Simulation summary

Task: estimate the LDA result for Ge2PtSe5S [Cm].
Answer: electron band mass 0.36 m_e

Q: What does LDA give for SnCu₂BeSe₂S₂ [C2, monoclinic]?
A: The electron band mass is 0.09 m_e.

Q: What does HSE06 give for RaCaPd2O6 [P3m1]?
A: The electron band mass is 2.47 m_e.

Q: What does LDA give for TaLaMg₂O₆ [R-3, rhombohedral] (remark: doubtful)?
A: The electron band mass is 1.01 m_e.

Task: estimate the r2SCAN result for GaAl5SbAs5 [P3m1].
Answer: electron band mass 0.14 m_e

Q: What does r2SCAN+D4 give for CsSiH2 [C2]?
A: The electron band mass is 0.51 m_e.

Task: estimate the LAK result for PbSnNaKBr₆ [R3, rhombohedral] (remark: doubtful).
Answer: electron band mass 0.65 m_e

Q: What does rev-vdW-DF2 give for BaRuCdH6 [Cm]?
A: The electron band mass is 1.03 m_e.

Task: estimate the r2SCAN+D3(BJ)-ATM result for Al₄NP₂As [Pmm2, orthorhombic] (remark: doubtful).
Answer: electron band mass 0.26 m_e

Task: estimate the r2SCAN result for Ca₂KRbSb₂ [P4mm, tetragonal].
Answer: electron band mass 0.69 m_e

Task: estimate the r2SCAN result for AlAuTi [F-43m, cubic].
Answer: electron band mass 0.74 m_e

Q: What does r2SCAN+SOC give for BiMgBaBr [R-3m, rhombohedral] (remark: doubtful)?
A: The electron band mass is 0.22 m_e.

Q: What does r2SCAN give for BaSr₄S₅ [I4/mmm, tetragonal]?
A: The electron band mass is 0.45 m_e.

Task: estimate the r2SCAN+D3(BJ) result for B₆Sb₅P [P31m, trigonal].
Answer: electron band mass 0.29 m_e

Q: What does PBEsol give for BeHgMgS₃ [Imm2, orthorhombic]?
A: The electron band mass is 0.20 m_e.

Task: estimate the LDA result for InTl₂CsCl₆ [R3, rhombohedral].
Answer: electron band mass 2.08 m_e